Computed values

When D022 TiAl3 (I4/mmm) is calculated with DFT-LDA, the density of states within about 0.2 eV of the Fermi level is 0.422 states/eV per atom and the mean Fermi velocity is 4.675 10⁵ m/s.
We ran SCAN on Cs4Ge3S3 (Fmm2) (remark: doubtful) and found that its density of states within about 0.2 eV of the Fermi level is 0.267 states/eV per atom.
We ran GGA-PBE on hexagonal IrPtAu2 (P-6m2, #187) and found that its computed band gap is 0.00 eV.
We ran r2SCAN meta-GGA on rhombohedral SnGeSSe (R3m, #160) (remark: doubtful: it relaxed to a cell whose proportions differ from the given one's by over 8%) and found that its volume is 24.6 Å³ per atom.
When monoclinic Ga6AlN7 (C2/m, #12) (+1% equibiaxial strain in (100)) is calculated with DFT-LDA, the mean electron effective mass is 0.23 electron masses.
We ran r2SCAN meta-GGA on monoclinic NbHf3O8 (P2/m, #10) (uniaxially strained by +1% along [010]) and found that its lattice constant a is 4.817 Å, its lattice constant b is 3.195 Å, its lattice constant c is 9.608 Å, its density is 8.492 g/cm³, its mean distance to the nearest neighbour is 2.058 Å and its shortest distance from Hf to its first shell of neighbours is 2.061 Å.
We ran DFT-LDA on rhombohedral LiCuH2 (R-3m, #166) (C2/m symmetry prior to optimization) and found that its hole mass (harmonic mean over directions) is 0.168 m_e.
We ran GGA-PBEsol on trigonal cuprous aluminate (P3m1, #156) and found that its formation energy is -1.65 eV per atom.
We ran B3LYP on trigonal Sc2Ge2Te5 (P-3m1, #164) (-3% biaxial strain in (0001), no Poisson relaxation) and found that its computed band gap is 1.27 eV.
When orthorhombic tin (Cmmm, #65) is calculated with GGA-PBEsol, the density is 7.070 g/cm³, the mean distance to the nearest neighbour is 3.018 Å, the lattice constant a is 4.158 Å, the lattice constant b is 4.445 Å, the lattice constant c is 3.018 Å and the mean distance from the Sn site to its 6 nearest neighbours is 3.035 Å. When Sn (I41/amd) is measured, the density is 7.304 g/cm³ (293 K).
When 2H-tungsten diselenide (uniaxially strained by -3% along [0001]) is calculated with DFT-LDA, the energy relative to the unstrained cell is 3.580 meV/atom and the uniaxial stress, positive in tension is -2.113 GPa.
We ran GGA-PBE on monoclinic W12Pt2AgAl (P2/m, #10) and found that its mean distance from the W site to its 14 nearest neighbours is 2.927 Å.
When columbite calcium metaniobate is calculated with DFT-LDA (remark: doubtful), the hole mass (harmonic mean over directions) is 2.598 m_e.
When hexagonal lithium monoarsenide (P63/mmc, #194) is calculated with GGA-PBE, the mean Fermi velocity is 5.837 10⁵ m/s.
When monoclinic Bi4O4SeTe (C2/m, #12) (uniaxially strained by -1.5% along [001]) is calculated with GGA-PBE, the lattice constant a is 13.27 Å, the lattice constant b is 4.000 Å, the lattice constant c is 7.832 Å, the density is 9.238 g/cm³, the mean distance to the nearest neighbour is 2.540 Å and the shortest distance from O to its first shell of neighbours is 2.329 Å.
We ran PBE+D3(BJ) on trigonal TiHf2S4Se2 (P-3m1, #164) and found that its density is 5.978 g/cm³, its mean distance to the nearest neighbour is 2.531 Å, its lattice constant a is 3.573 Å and its mean distance from the Hf site to its 6 nearest neighbours is 2.588 Å.